Simulation summary

formula & system & theory & remark & segregation energy from a substitutional site in bulk TiSi2 (negative if bound) [eV] \\
\hline
Si→P substitution at the coincident-site-lattice interface of C54 TiSi$_{2}$(001) and two-layer graphene & substituting on the most open Si site, one solute atom per 0.59 nm², matched at 1:4 surface cells, rotated by 0.1°, graphene strained by -2.8% and -3.4%, with a the shortest axis and c the longest & r2SCAN+rVV10 & not checked against measurements; an idealized interface, with no sites tried inside the graphene & -0.68 \\
Mg_Si at the (113) twin boundary in C54 TiSi$_{2}$ & substituting for Si 1.8 Å from the boundary plane, one solute atom per 0.72 nm², with a the shortest axis and c the longest & r²SCAN & not checked against measurements & -0.67 \\
Ta substituting for Ti at the coincidence interface of C54 TiSi2(001) with Si-terminated 3C-SiC(111) & substituting for Ti 1.2 Å from the interface plane, one solute atom per 0.59 nm², matched at 3:7 surface cells, rotated by 10.7°, SiC strained by 1.6% and 1%, with a the shortest axis and c the longest & r²SCAN & not checked against measurements; an idealized interface, with no sites tried inside the SiC & 0.34 \\